First-principles data

CoMoVTi(110) surface [F-43m], 6.3 Å slab | HISS | theoretical band gap 0.00 eV
Pd3As [P1], neutral As vacancy, 32-atom cell, Pd-rich | DFT (PBEsol) | E_f 0.96 eV
Al2Ag2Sr [P4/nmm] | HISS | mean atomic volume 22.3 Å³ per atom
InGaAsSb [P4mm], (110) surface, 10.8 Å film | TM | density of states within about 0.2 eV of the Fermi energy 0.280 states/eV per atom
SnGaBaH(11-20) surface [P3m1], 11.3 Å slab | HSE06 hybrid DFT | theoretical lowest direct bandgap 0.969 eV
Cd3SSeTe [P63mc] | HSE06 hybrid DFT | E_f -0.68 eV/atom
Sn3Ag5Pd4 [P3m1], Cd substituting for Ag (site 2 of 5), 1 out of 20 | r2SCAN meta-GGA | density of states within about 0.4 eV of the Fermi energy 0.359 states/eV per atom
BiMnNa [P4/nmm], neutral H in an interstitial position, 24 atoms/cell | DFT-LDA (remark: doubtful) | total magnetization of the cell 0.069 μB | highest spin magnetic moment among all atomic sites 3.500 μB